First-principles data

Within HSE06 hybrid DFT, cubic Tl₃CoN₆O₁₂ [Fm3̄, cubic] is found to have a computed energy gap of 2.6 eV.
Within HSE06 hybrid DFT, Bi8MnSb3S16Br4 [P-1] is found to have a computed energy gap of 0.0 eV.